Calculated properties

[r²SCAN+rVV10//rev-vdW-DF2] Zr(CH3C(CH2)CH3)Cl3 adsorbed on Al-terminated D023-ZrAl3(110) (remark: the same calculation in rev-vdW-DF2 missed its lab check): formation energy referenced to solid Zr and gas-phase CH₄, HCl and H₂ = -3.76 eV
[HSE06-D3//r²SCAN+rVV10] B₂H₆* on rutile SnO₂(110) fluorinated with 4.7 on-top and 4.7 bridging F per nm², molecularly adsorbed at 0.78 per nm² (remark: not checked against measurements; depends on the slab's thickness; at best metastable, as a reacted form is lower in r2SCAN+rVV10): adsorption energy, defined as E(adsorbate/surface) − E(surface) − E(free adsorbate) = -0.31 eV
[rev-vdW-DF2//r²SCAN+rVV10] Si(100)(2×1) with two Cl atoms per dimer (one on each Si), etch step (*Si)2(*SiCl)Si• + Cl2(g) → (*Si)2(*SiCl)SiCl + Cl(g) (the dangling bond taking Cl from Cl2), A_cell = 1.18 nm² (remark: not checked against measurements; a state is metallic, and so sensitive to the k-mesh; the by-product is still bonded; without the halogen atom's spin-orbit coupling): energy of the adsorbed products relative to the separated reactants = -2.77 eV
[optB88-vdW//rev-vdW-DF2] the reaction AlH(CH3)2* → AlH(CH3)* + CH3* on Al/Ni-terminated NiAl(110) precovered with 22.4 Ni per nm², 0.94 nm² cell (remark: the same calculation in rev-vdW-DF2 missed its lab check on clean surfaces' barriers; an adsorbed state may be short-lived; the surface itself rearranges; the program warned about an electronic state; the layer rearranges into a lower form than its reference): reverse E_a relative to isolated adsorbed products = 0.52 eV
[ωB97X-D3(BJ)] gas-phase reaction Ta(NH₂)₃Br₂ + NH₃ → Ta(NH₂)₄Br + HBr: newly formed Ta–N bond distance in product 1 = 1.96 Å, MBO(Ta–N) for the new bond in the first product = 1.30, partial atomic charge (Hirshfeld) on Ta in product 1 = 0.71 e, distance between the newly bonded H and Br atoms in the second product = 1.42 Å, MBO of the newly formed H–Br bond in product 2 = 0.99
[r²SCAN on HSE06 geometries] Hf1 O2 (space group Pca2₁, orthorhombic), magnesium-vacancy pair (MgHf–VO), charge -1, spin 1/2, on the O site with 3 Hf at a mean 2.10 Å, about C1 symmetry, nucleus: O with 3 Hf at 2.06 to 2.15 Å and 1 Mg at 2.47 Å, 4.18 Å from the atom with the most spin (remark: the electron may be partly the host's own): ¹⁷O nuclear quadrupole coupling e²Qq/h = -1.33 MHz, local spin population from Voronoi analysis = 0.026 electrons
[G0W0@ωB97X-D3(BJ)//ωB97X-D3(BJ)] gaseous BH3(PH3), name: trihydrido(phosphine)boron (remark: not checked against measurements): ionization energy of occupied level 5, counted from the highest, degenerate levels grouped = 22.7 eV
[HSE06] monoclinic ZrO2 (space group P21/c), Nb on Zr's site next to interstitial F, charge -1, spin 1/2, about C1 symmetry, nucleus: O with 3 Zr at 2.16 to 2.26 Å and 1 Nb at 2.19 Å, 2.19 Å from the atom with the most spin: isotropic ¹⁷O hyperfine constant A_iso = 0.68 MHz, uniaxial hyperfine constant b of the oxygen-17 nucleus (A∥ = a + 2b) = -3.66 MHz, ¹⁷O nuclear quadrupole coupling e²Qq/h = -0.90 MHz, quadrupolar asymmetry parameter η_Q = 0.75, local spin population from Voronoi analysis = 0.035 electrons, p-orbital spin population in the atom's PAW sphere = 0.008 electrons